Task: estimate the r²SCAN result for Sr2Zn2Sn in C2/m.
Answer: C11 65.9 GPa, C12 27.6 GPa, C13 15.8 GPa, C22 67.8 GPa, C23 21.0 GPa and C33 61.7 GPa

Q: What does r²SCAN+SOC give for C11H19ClNNbOSi in P-1?
A: The spin-orbit-induced spin splitting in the valence band is 0.00 meV, the valence-band spin-splitting strength αv is 0.00 eV Å, the spin-splitting energy ΔE (CB) is 0.00 meV and the k-linear conduction-band spin-splitting coefficient is 0.00 eV Å.